Simulation summary

SrSbO₂Te in Cmcm, orthorhombic by r2SCAN → mean Bader basin volume (Sr) 18.4 Å³, mean Bader basin volume (Sb) 20.5 Å³, mean Bader basin volume (O) 14.4 Å³, mean Bader basin volume (Te) 46.4 Å³
Y2Rh3PdIn2 in P3m1 by r2SCAN → interband ε2 (3 eV) 11, interband ε2 (5 eV) 7.0